NaUZrSe<sub>4</sub> (Imma, no. 74) was studied in r²SCAN+rVV10, where its electronic density of states N(E<sub>F</sub>) with SO coupling equals 0.30 per eV per atom.

V4SbTe8 (F-43m) was studied in r²SCAN+rVV10, where its electronic density of states N(E<sub>F</sub>) with SO coupling equals 0.72 per eV per atom.